Crystal & Symmetry & Method & Optical-to-electrical conversion efficiency under 638 nm laser irradiation [%] & Fill factor (FF) under a 638 nm laser [%] & Short-circuit current density J_sc normalized to laser irradiance at 638 nm [mA/W] & Open-circuit voltage (V_OC) at a laser wavelength of 638 nm [V] \\
\hline
YSb₃Te₆ & No. 11 & a photovoltaic cell's simulation (drift-diffusion, with HSE06's gap and AMSET on r²SCAN's bands) & 4.43 & 51 & 514 & 0.17 \\
barium tritelluride & No. 113 & a photovoltaic cell's simulation (drift-diffusion, with HSE06's gap and AMSET on r²SCAN's bands) & 35.59 & 80 & 490 & 0.91 \\